Computed values

When monoclinic ZnCdIn₄Se₈ in C2 (uniaxial strain ∥ [001]: +0.5%) is calculated with PET-MAD-S 1.6 (machine-learned potential), the volume is 28.4 Å³ per atom.